DFT results

We ran DFT-PBEsol on a neutral vacant O site (site 4 of 4) in CsInMoWO8 (space group P3m1) (36-atom cell, chemical potentials of the pure elements) (remark: doubtful: it includes the strain energy of another functional's geometry) and found that its formation energy is 4.18 eV.

We ran DFT-PBEsol on a neutral La vacancy in La2O2Se (space group P-3m1) (30-atom cell, from the pure elements) and found that its formation energy is 11.06 eV.